At the r2SCAN meta-GGA level, Rh at a Σ = 11 (332)[1-10] symmetric tilt GB in body-centred cubic Mo (one solute per 0.93 nm² of GB, occupying the most loosely packed Mo site) (remark: this method missed its lab check) shows a segregation energy from a substitutional site in bulk Mo (negative if bound) of -0.69 eV.